Computed values

Calculations on Mg₂TiO₄ (dimagnesium titanate) [#74] (12 GPa) with PBEsol yield a calculated band-gap energy of 3.44 eV.
Calculations on Ir₂Nb₃Zr₃ [#25] (strained +1.12% in shear between [100] and [001]) with r²SCAN+rVV10+SOC yield a calculated band-gap energy of 0.00 eV.
With MVS, we obtain for ScMnSi [Pnma] (on the lattice of ScMnGe) a magnetic moment of 0.00 μB per atom.
Calculations on AlHg₂NaS₄ [#121] with r2SCAN yield an E_form of -0.80 eV/atom.
With TASK, we obtain for ordered SnHgTe₀.₇₅Se₁.₂₅ [#35] an electronic density of states near the Fermi level (within about 0.4 eV) of 0.139 states/eV per atom.
With rVV10, we obtain for IrGeTe₄ [#10] a Debye temperature from elastic constants of 207.2 K.
Calculations on ordered Mg₀.₁₂₅Cd₀.₅Zn₀.₃₇₅S [#156] ([0001] axis strained uniaxially by +0.8%) with r2SCAN yield an average strain perpendicular to the loading direction of -0.249 %.
Calculations on PbHgTe₂ [#115] with r2SCAN yield a volume of 41.6 Å³ per atom.